When CoPdSi2Ge2 (R-3m) is calculated with PBEsol, the density of states at the Fermi energy is 0.258 states/eV per atom. When LaAg5 (P6/mmm) is calculated with PBEsol, the density of states at the Fermi energy is 0.518 states/eV per atom. We ran r²SCAN on NbZrCN (P4/mmm) (-1% uniaxial strain along [100]) and found that its density of states at the Fermi energy is 0.342 states/eV per atom and its Fermi velocity averaged over the Fermi surface is 8.140 10⁵ m/s. We ran r²SCAN on GeInGaSe4 (I-4m2) (at the lattice parameters of GeBiGaSe4) and found that its density of states at the Fermi energy is 0.313 states/eV per atom. When YCd2Si2 (P-3m1) (at the lattice parameters of YAl2Si2) is calculated with PBEsol, the density of states at the Fermi energy is 0.333 states/eV per atom. We ran PBE on A15 vanadium-gallium (under an applied pressure of 8 GPa) and found that its density of states at the Fermi energy is 2.076 states/eV per atom. We ran LDA on CoPt2Fe (P4/mmm) and found that its density of states at the Fermi energy is 0.860 states/eV per atom, its Fermi velocity averaged over the Fermi surface is 3.572 10⁵ m/s, its near-EF spin polarization is -49.38 % and its largest local magnetic moment (spin contribution) is 2.929 μB. We ran r²SCAN+rVV10 on Ga2Ge2Se2S3 (P3m1) and found that its density of states at the Fermi energy is 0.067 states/eV per atom. We ran PBE on RuNiGe2 (P21) (+1.5% biaxial strain in the (010) plane) and found that its density of states at the Fermi energy is 0.161 states/eV per atom, its strain energy Es is 4.130 meV atom⁻¹ and its direction-averaged in-plane stress σip (positive for tension) is 3.131 GPa. When Au4PbSiP4 (Amm2) is calculated with PBE, the density of states at the Fermi energy is 0.264 states/eV per atom. We ran PBEsol on Co2Cu2InAl (P-6m2) and found that its density of states at the Fermi energy is 0.600 states/eV per atom, its near-EF spin polarization is -27.06 % and its largest local magnetic moment (spin contribution) is 1.053 μB. We ran PBE on InBNSb (P3m1) and found that its density of states at the Fermi energy is 0.169 states/eV per atom.